{"compound": "otherwise hydrogen-terminated Si(111) surface", "system": "reaction SiH2Cl2(g) → SiH2Cl* + Cl* (dissociative adsorption) at two neighbouring top atoms (bare Si and bare Si), 1.15 nm² supercell", "method": "rev-vdW-DF2//r2SCAN+rVV10", "remark": "not checked against measurements", "adsorption energy before reaction (negative if bound) [eV]": -0.35, "reaction energy (from the separated reactants to the product) [eV]": -2.58}